DFT results

OH-terminated α-cristobalite SiO2(101) with 4.9 single Si-OH groups per nm², band of the bend of CH bonded to two C and Hf (mixed with the C-C stretch of CH bonded to two C and Hf; the 3rd highest in wavenumber of 5 such; 2 modes per cell) at the reacting site before the step O-Hf(C5H5)(OH)2* + H2O → O-Hf(OH)3* + CpH (earlier: HfCp(NMe2)3 binds at O-H and loses NMe2 as HNMe2, then H2O replaces the grafted group's NMe2 with OH, releasing HNMe2 (twice)), computational cell 1.6 nm² in area; rev-vdW-DF2 (remark: not checked against measurements); infrared intensity per cell for polarization perpendicular to the surface: 5.5 km/mol